Relaxed structures from a DFT study of an O vacancy holding one H in amorphous In-Ti oxide (In:Ti = 5:1)

They can include metastable forms and reference structures, such as a clean host or a free molecule. Learned potentials proposed many of the starting structures, and made any amorphous part.

A periodic cell (HIn50O94Ti10, charge +1), relaxed in HSE06:
155
Lattice="12.7301 0 0 0 12.7301 0 0 0 12.7301" pbc="T T T"
In 0.94 2.451 0.239
O 4.145 3.726 0.298
In 2.758 8.592 0.432
O 12.489 6.224 0.459
O 5.004 8.872 0.514
O 8.586 11.303 0.617
O 5.742 11.385 0.835
Ti 7.144 12.43 0.805
In 12.227 8.166 0.931
O 12.703 0.785 0.956
In 6.857 7.989 1.026
O 10.312 4.199 1.065
O 6.183 1.66 1.275
In 4.073 1.918 1.32
In 4.823 5.362 1.382
O 2.955 6.516 1.385
O 8.563 6.785 1.566
O 0.847 3.986 1.666
H 9.85 8.311 1.732
In 8.467 4.67 1.826
O 10.348 0.406 1.865
In 10.253 10.967 1.907
O 10.604 8.86 2.041
O 3.421 0.107 2.09
In 4.1 10.901 2.08
In 11.73 5.158 2.152
O 6.45 4.436 2.305
O 7.881 9.304 2.341
O 2.652 9.509 2.338
O 7.572 0.007 2.675
Ti 12.162 0.387 2.718
O 8.661 2.552 2.834
O 12.325 11.331 2.779
O 0.654 7.882 2.927
O 6.133 7.184 2.967
O 2.984 2.68 3.184
In 2.468 6.643 3.442
Ti 9.267 0.964 3.454
In 6.699 2.063 3.468
O 0.755 1.261 3.607
O 4.311 5.31 3.575
In 8.275 7.625 3.576
In 1.036 9.917 3.636
O 5.279 10.375 3.665
In 7.305 10.856 3.671
In 0.868 3.371 3.788
O 11.516 3.824 3.841
O 9.441 11.213 3.869
In 2.763 0.652 3.956
O 8.342 5.439 3.972
Ti 6.303 5.383 4.083
In 11.704 7.351 4.209
O 10.963 0.964 4.257
O 5.011 1.32 4.47
In 5.257 8.446 4.526
O 1.425 5.253 4.559
In 4.138 3.476 4.717
O 2.121 11.438 4.657
O 6.222 3.728 4.84
O 3.244 7.985 4.815
O 8.256 1.135 4.992
In 10.045 4.794 5.016
O 12.186 9.334 4.964
O 9.672 7.929 5.092
O 7.298 9.197 5.076
O 6.13 6.588 5.449
In 10.244 10.039 5.386
O 11.488 6.069 5.925
O 6.574 11.66 6.029
O 2.977 0.838 6.059
In 11.338 1.959 6.089
O 0.445 2.997 6.124
In 4.997 0.267 6.359
O 3.203 3.726 6.471
In 0.617 5.246 6.513
Ti 2.115 11.601 6.534
O 10.086 3.528 6.589
O 5.176 9.104 6.747
In 8.216 0.247 6.832
Ti 6.849 9.898 6.75
O 8.959 10.968 6.817
In 3.034 7.974 6.862
O 1.696 9.885 6.934
O 8.456 5.843 7.021
Ti 9.488 7.541 7.133
O 10.676 8.977 7.25
O 0.824 12.638 7.216
O 1.079 7.208 7.325
In 2.018 2.162 7.401
O 10.301 0.786 7.471
In 6.404 6.246 7.494
O 4.187 6.251 7.484
O 3.748 11.599 7.484
O 7.886 8.387 7.638
O 6.255 1.21 7.749
In 12.682 9.049 7.716
O 5.718 4.255 7.934
Ti 3.647 4.601 8.127
In 9.569 4.642 8.333
O 1.685 4.795 8.34
O 10.35 6.699 8.508
O 6.437 10.48 8.608
Ti 6.3 2.791 8.746
In 9.952 11.181 8.67
In 4.306 10.091 8.822
O 3.642 2.732 8.86
O 8.086 3.092 8.941
O 3.104 8.387 8.909
O 11.96 10.766 8.917
O 8.36 12.694 9.015
O 0.8 1.946 9.063
In 0.043 0.007 9.151
In 9.681 1.637 9.447
O 10.813 3.465 9.503
In 1.59 6.914 9.52
O 6.627 6.741 9.637
O 0.057 8.382 9.739
In 7.28 8.841 9.808
O 9.17 9.759 9.901
In 0.191 3.678 9.982
O 3.886 5.131 9.98
In 6.642 12.148 10.009
O 10.978 0.187 10.207
O 0.072 5.713 10.408
In 11.173 7.03 10.429
O 4.573 11.62 10.444
O 5.795 2.676 10.538
O 5.117 8.909 10.541
In 4.645 6.885 10.726
O 1.088 11.745 10.668
O 9.634 5.601 10.806
In 3.715 3.21 10.955
In 12.493 10.097 11.084
O 6.932 10.541 11.356
O 1.742 3.831 11.538
In 7.721 6.08 11.453
O 2.622 7.105 11.508
In 2.827 12.264 11.517
O 9.281 1.91 11.645
O 6.982 0.422 11.831
O 11.989 2.609 11.75
In 10.193 3.82 11.787
O 7.918 8.15 11.839
O 10.977 8.53 11.865
In 9.27 9.87 11.935
Ti 5.232 10.186 11.963
In 7.132 2.439 12.145
O 2.886 1.455 12.235
In 10.974 0.605 12.311
O 7.919 4.264 12.455
O 5.802 6.35 12.48
O 11.044 11.153 12.454
O 3.427 10.639 12.585
In 1.62 5.561 12.679
O 0.865 9.28 12.683

A periodic cell (HIn50O94Ti10, charge +1), relaxed in r2SCAN:
155
Lattice="12.7301 0 0 0 12.7301 0 0 0 12.7301" pbc="T T T"
In 0.962 2.364 0.169
O 4.148 3.724 0.277
In 2.726 8.533 0.392
O 4.898 8.807 0.418
O 12.519 6.428 0.704
O 8.546 11.218 0.735
Ti 7.092 12.363 0.829
O 5.675 11.315 0.855
O 12.684 0.765 0.973
In 6.708 7.951 1.025
In 12.144 8.429 0.957
O 10.275 4.021 1.063
O 6.127 1.602 1.22
O 8.436 6.583 1.231
In 4.035 1.923 1.315
O 2.861 6.478 1.405
In 4.768 5.36 1.451
O 0.851 3.934 1.585
In 8.395 4.522 1.785
H 0.144 9.895 1.762
O 10.273 0.43 1.87
In 11.777 5.01 1.913
O 3.338 0.093 2.049
In 10.312 10.95 1.971
O 10.467 8.859 2.132
In 4.002 10.861 2.093
O 6.382 4.243 2.323
O 2.616 9.367 2.344
O 7.611 9.169 2.447
O 7.482 0.025 2.689
Ti 12.059 0.542 2.769
O 8.614 2.575 2.842
O 5.871 6.977 2.751
In 8.937 7.691 3.041
O 12.172 11.556 3.112
O 2.974 2.712 3.163
In 6.612 2.191 3.365
O 0.569 7.753 3.356
Ti 9.171 0.962 3.488
In 2.482 6.695 3.487
In 0.919 9.956 3.546
O 4.261 5.269 3.641
O 0.689 1.406 3.669
O 5.225 10.393 3.683
In 7.255 10.883 3.72
In 0.896 3.466 3.776
O 11.54 4.384 3.817
O 8.409 5.591 3.767
In 2.687 0.69 3.904
O 9.369 11.276 3.899
Ti 6.328 5.463 4.046
O 10.883 1.203 4.248
O 4.997 1.399 4.425
In 5.406 8.412 4.376
O 1.459 5.252 4.604
O 2.115 11.452 4.593
In 4.134 3.495 4.772
O 3.401 8.014 4.768
O 6.244 3.833 4.882
O 9.891 7.896 4.94
O 8.215 1.152 5.031
In 12.105 7.521 5.001
In 9.865 4.877 5.084
O 7.342 9.237 5.135
O 12.253 9.654 5.264
O 6.168 6.651 5.412
In 10.17 10.054 5.388
O 2.983 0.894 5.99
O 6.577 11.67 5.975
O 0.403 3.035 6.134
In 11.356 1.913 6.171
O 11.348 5.972 6.188
In 5.009 0.283 6.266
O 10.001 3.429 6.513
O 3.084 3.799 6.497
In 0.64 5.194 6.548
Ti 2.142 11.659 6.476
O 0.921 7.369 6.657
In 8.18 0.229 6.844
O 8.471 5.754 6.81
In 3.024 7.987 6.768
O 5.144 9.111 6.825
Ti 6.823 9.883 6.763
O 8.949 10.945 6.878
O 1.812 9.967 6.973
Ti 9.477 7.478 7.143
O 0.837 0.006 7.191
O 10.647 8.86 7.243
In 2.007 2.127 7.395
O 3.779 11.673 7.445
O 10.34 0.722 7.53
O 4.216 6.305 7.465
In 6.432 6.32 7.478
O 7.824 8.287 7.639
In 12.713 9.184 7.6
O 6.236 1.241 7.682
O 5.702 4.281 7.884
Ti 3.68 4.666 8.125
In 9.516 4.575 8.236
O 1.654 5.109 8.42
O 10.114 6.635 8.626
O 6.452 10.516 8.623
Ti 6.282 2.793 8.698
In 4.273 10.062 8.74
In 9.922 11.233 8.739
O 3.557 2.75 8.831
O 2.949 8.383 8.824
O 8.077 3.095 8.929
O 11.962 10.772 8.863
O 8.302 0.009 9.014
O 0.701 2.026 9.019
In 12.722 0.056 9.114
In 9.656 1.625 9.47
O 10.779 3.498 9.493
O 12.715 8.286 9.527
O 6.687 6.7 9.657
In 1.619 6.963 9.68
In 7.266 8.829 9.808
O 9.154 9.777 9.939
In 0.16 3.736 10.02
O 3.959 5.081 9.961
In 6.575 12.154 10.001
O 10.928 0.116 10.207
In 11.159 7.045 10.434
O 4.5 11.584 10.419
O 5.747 2.562 10.476
O 5.062 8.884 10.451
O 0.092 5.744 10.682
O 1.007 11.792 10.657
In 4.761 6.814 10.751
In 3.703 3.187 10.942
O 9.734 5.65 11.033
In 12.461 10.077 10.979
O 6.866 10.548 11.373
O 1.735 3.816 11.521
O 2.739 6.988 11.507
In 2.774 12.236 11.505
O 9.259 1.836 11.627
O 11.973 2.572 11.722
In 7.842 6.126 11.677
O 6.982 0.357 11.833
In 10.142 3.753 11.753
O 10.969 8.591 11.814
O 7.834 8.219 11.854
Ti 5.161 10.178 11.917
In 9.232 9.856 12.005
In 7.058 2.374 12.116
O 2.873 1.44 12.199
In 10.939 0.563 12.344
O 0.906 8.934 12.261
O 7.921 4.155 12.402
O 5.817 6.274 12.509
O 11.045 11.141 12.505
O 3.345 10.64 12.619
In 1.545 5.576 12.655

A periodic cell (HIn50O94Ti10, charge +1), relaxed in HSE06:
155
Lattice="12.7301 0 0 0 12.7301 0 0 0 12.7301" pbc="T T T"
In 0.958 2.38 0.143
O 4.161 3.692 0.282
In 2.692 8.572 0.431
O 4.841 8.819 0.453
O 12.539 6.462 0.71
O 8.527 11.241 0.725
In 12.059 8.45 0.822
Ti 7.09 12.34 0.833
O 12.649 0.818 0.944
O 5.663 11.309 0.891
In 6.618 7.905 1.016
O 10.253 3.983 1.083
O 6.113 1.588 1.234
O 8.36 6.527 1.196
In 4.024 1.9 1.321
O 2.865 6.487 1.422
In 4.756 5.323 1.468
O 10.075 8.95 1.463
O 0.859 3.944 1.554
In 8.376 4.488 1.783
In 11.779 4.988 1.837
O 10.286 0.426 1.873
In 10.368 10.985 1.921
O 3.359 0.105 2.112
H 12.435 9.564 2.135
In 4.024 10.886 2.151
O 6.38 4.206 2.33
O 2.529 9.515 2.312
O 7.423 9.05 2.565
O 7.501 0.003 2.693
Ti 12.075 0.554 2.739
O 5.831 6.899 2.729
In 8.966 7.707 2.836
O 8.599 2.544 2.853
O 12.276 11.573 3.015
O 2.992 2.703 3.177
In 6.604 2.185 3.36
Ti 9.171 0.949 3.473
In 2.564 6.668 3.54
O 0.746 7.776 3.527
O 0.688 1.443 3.625
In 0.943 9.955 3.644
In 0.923 3.491 3.727
O 4.278 5.227 3.653
O 8.405 5.581 3.732
O 5.264 10.407 3.732
In 7.299 10.868 3.72
O 11.603 4.473 3.772
O 9.419 11.166 3.84
In 2.661 0.703 3.936
Ti 6.351 5.446 4.045
O 10.9 1.185 4.215
In 5.546 8.406 4.326
O 5.031 1.415 4.462
O 10.102 7.93 4.515
O 1.544 5.2 4.623
O 2.126 11.47 4.635
In 4.151 3.477 4.791
O 3.538 8.012 4.752
O 6.254 3.843 4.885
O 8.275 1.067 5.028
In 9.931 4.999 5.003
In 12.147 7.533 5.033
O 7.468 9.291 5.225
O 12.244 9.686 5.324
O 6.226 6.651 5.401
In 10.115 9.959 5.387
O 3.002 0.897 6.008
In 11.313 1.97 6.108
O 0.386 3.034 6.146
O 6.596 11.684 6.065
O 11.389 5.965 6.2
In 5.029 0.303 6.292
O 9.956 3.486 6.365
O 3.12 3.759 6.519
In 0.667 5.19 6.522
Ti 2.178 11.653 6.507
O 0.967 7.367 6.663
In 3.057 8.006 6.728
O 8.478 5.819 6.812
O 5.188 9.123 6.843
Ti 6.81 9.914 6.811
In 8.231 0.214 6.866
O 9.045 10.956 6.931
O 1.817 9.972 6.977
O 10.626 8.68 7.118
O 0.893 0.001 7.223
In 1.989 2.126 7.397
O 4.203 6.285 7.43
Ti 9.367 7.432 7.379
O 3.807 11.662 7.446
O 10.315 0.849 7.521
In 6.37 6.341 7.492
In 12.697 9.183 7.557
O 6.237 1.291 7.682
O 7.778 8.307 7.759
O 5.701 4.295 7.918
In 9.506 4.499 8.123
Ti 3.664 4.659 8.127
O 1.685 5.123 8.374
Ti 6.291 2.809 8.704
O 6.453 10.516 8.671
O 10.002 6.567 8.784
O 3.005 8.38 8.784
In 4.282 10.07 8.766
O 11.919 10.744 8.827
In 9.882 11.221 8.846
O 3.519 2.782 8.858
O 8.082 3.103 8.904
O 8.295 0.021 9.03
O 0.679 2.031 9.013
In 12.707 0.051 9.076
In 9.659 1.64 9.47
O 10.751 3.543 9.478
O 0.034 8.259 9.469
In 1.669 6.954 9.615
O 6.658 6.707 9.69
In 7.22 8.852 9.903
In 0.146 3.718 10.029
O 3.919 5.121 9.962
In 6.591 12.135 10.046
O 9.089 9.812 10.058
O 10.932 0.118 10.171
In 11.229 6.976 10.433
O 4.49 11.596 10.415
O 5.745 2.585 10.472
O 5.027 8.891 10.499
O 0.151 5.728 10.64
O 1.028 11.78 10.576
In 4.739 6.824 10.78
In 3.701 3.216 10.946
In 12.496 10.078 10.903
O 9.818 5.707 11.268
O 6.792 10.554 11.424
O 1.743 3.834 11.532
O 2.693 7.047 11.508
In 2.76 12.245 11.473
O 9.28 1.824 11.613
O 11.056 8.612 11.641
O 11.969 2.61 11.702
In 7.844 6.115 11.684
In 10.12 3.744 11.764
O 6.975 0.367 11.852
O 7.786 8.201 11.901
Ti 5.109 10.194 11.954
In 7.013 2.37 12.132
In 9.282 9.727 12.145
O 2.85 1.432 12.207
In 10.932 0.55 12.316
O 0.895 9.099 12.346
O 7.908 4.13 12.384
O 5.786 6.244 12.512
O 11.068 11.16 12.488
In 1.566 5.606 12.647
O 3.341 10.688 12.618
